Simulation summary

compound; symmetry; functional; enthalpy of formation [eV per atom]
AlGaSe5; I-4; r²SCAN; -0.56
CeSn3O8; Pm-3m, no. 221; r²SCAN+rVV10; -2.15